First-principles data

formula & space group & system & method & theoretical direct band gap [eV] \\
\hline
Ga$_{2}$Hg$_{3}$O$_{6}$ & R$\bar{3}$c, no. 167 & fixed Sr$_{3}$Ga$_{2}$O$_{6}$ cell & HSE06 & 2.542 \\